A neutral Rh self-interstitial (Rh$_{i}$) in Rh$_3$TiZr$_2$ [Immm] (supercell size: 36 atoms) was studied in GGA-PBEsol, where its electronic density of states near the Fermi level (within about 0.4 eV) equals 0.631 states/eV per atom.